Compound; Space group; System; Functional; Remark; Result
Tl8Al6Si6O24ClF; P23; -; DFT (r2SCAN); -; bulk modulus 84 GPa
AgZn4Pd2AuO8; Pmmm; -; hybrid DFT (HSE06); -; energy of formation -0.88 eV/atom
PtIr₂OsP₄Te₄; P1; -; hybrid DFT (HSE06); -; net moment 0.00 μB/atom
In₄GeS₈; F4̄3m; -; r2SCAN+rVV10; -; "shear modulus 17 GPa; Young's modulus 45 GPa"
Hf₄TiSn₃O₁₆; P1; -; DFT (r2SCAN); -; energy of formation -2.98 eV/atom
VMo3O11F; P1; -; r2SCAN+U; -; bulk modulus 37 GPa
TiTaRu₄AlSi; P4/mmm; temperature: 300, mass of: Ta, mass: 145.0; Boltzmann equation in r2SCAN, with Ta's mass set to 145; without scattering by electrons; "mean lattice thermal conductivity at 300 K by the Boltzmann equation in r2SCAN, with one element's mass changed 18.18 W/(m K); lattice thermal conductivity in its best direction at 300 K by the Boltzmann equation in r2SCAN, with one element's mass changed 18.29 W/(m K); lattice thermal conductivity in its worst direction at 300 K by the Boltzmann equation in r2SCAN, with one element's mass changed 17.97 W/(m K); ratio of the best direction's lattice thermal conductivity to the worst's at 300 K by the Boltzmann equation in r2SCAN, with one element's mass changed 1.02; mean lattice thermal conductivity with one isotope of each element at 300 K by the Boltzmann equation in r2SCAN, with one element's mass changed 20.61 W/(m K); lattice thermal conductivity along a at 300 K by the Boltzmann equation in r2SCAN, with one element's mass changed 18.29 W/(m K)"
BaMg₆Si₂As₂; I4/mmm; -; DFT (r2SCAN); -; net moment 0.00 μB/atom